Calculated properties

HISS run on O vacancy with 2 added F atoms near the amorphous HfO2/amorphous In2O3 interface, 0.6 Å into the a-In2O3 from interface 1 (remark: one site in one model; a metastable level in HSE06; the same calculation in HSE06 missed its lab check) finished: thermodynamic transition level ε(+2/+1) relative to the valence band maximum of amorphous In2O3 = 1.62 eV, thermodynamic transition level ε(+1/0) relative to the valence band maximum of amorphous In2O3 = 1.05 eV